First-principles data

Task: estimate the DFT-PBEsol result for Ru substituting for Al at the asymmetric 35.4° grain boundary (1 -4 1)/(-11 -4 5) (Σ27) in CsCl-type RuAl (lowest arrangement found, 3.53 antisite atoms per nm²) (remark: not checked against measurements).
Answer: mean E_seg per antisite atom (vs. substitutional site in bulk RuAl, negative = bound) -0.83 eV